Simulation summary

formula	system	method	remark	result
Si-centred dangling bond with O₂Si back-bonds near the interface of SiO2 on Si(001), model #2	0.9 Å into the amorphous SiO2 from interface 1, total charge 0, reaction: Si-H + H′2 → Si-H′ + HH′	HISS + transition-state theory with a kT/h prefactor	one path at one site in one model; the same calculation in HSE06 missed its lab check	order of magnitude, log10(k/s⁻¹), of the forward rate with zero-point vibrational energy correction at 125 °C -18.3; order of magnitude, log10(k/s⁻¹), of the forward rate with zero-point vibrational energy correction at 400 °C -5.3; log10(k_reverse [s⁻¹]) at 125 °C, incl. ZPE -19.8; log10(k_reverse [s⁻¹]) at 400 °C, incl. ZPE -6.2
•Si≡O3 defect near the interface of SiO2 on Si-strained Si0.75Ge0.25(001)	3.6 Å into the amorphous SiO2 from interface 2, total charge 0, reaction: Si• + H2 → Si-H + H	r2SCAN + transition-state theory with a kT/h prefactor	one path at one site in one model; the same calculation in HSE06 missed its lab check	order of magnitude, log10(k/s⁻¹), of the forward rate with zero-point vibrational energy correction at 125 °C 8.4; order of magnitude, log10(k/s⁻¹), of the forward rate with zero-point vibrational energy correction at 400 °C 10.5
a Si dangling bond (backed by two C and one N) near the interface of nitrided SiO2 on 4H-SiC(11-20)	0.6 Å into the 4H-SiC from interface 1, total charge 0, reaction: Si-H → bare Si + H in a nearby bond	RPBE + transition-state theory with a kT/h prefactor	one path at one site in one model; the bonds that change differ from those named; the same calculation in HSE06 missed its lab check	order of magnitude, log10(k/s⁻¹), of the forward rate with zero-point vibrational energy correction at 125 °C -24.9; order of magnitude, log10(k/s⁻¹), of the forward rate with zero-point vibrational energy correction at 400 °C -9.2; log10(k_reverse [s⁻¹]) at 125 °C, incl. ZPE 7.6; log10(k_reverse [s⁻¹]) at 400 °C, incl. ZPE 10.0
Si DB with Si_2O backbonding near the interface of HfO2/SiO2/Si(001)	0.6 Å into the Si from interface 1, the upper (001) face of Si against SiO2, total charge 0, reaction: Si-Cl + H2O → Si-OH + HCl	r2SCAN + transition-state theory with a kT/h prefactor	one path at one site in one model; the bonds that change differ from those named; not checked against measurements	order of magnitude, log10(k/s⁻¹), of the forward rate with zero-point vibrational energy correction at 125 °C 8.3; order of magnitude, log10(k/s⁻¹), of the forward rate with zero-point vibrational energy correction at 400 °C 10.4; log10(k_reverse [s⁻¹]) at 125 °C, incl. ZPE -27.3; log10(k_reverse [s⁻¹]) at 400 °C, incl. ZPE -10.7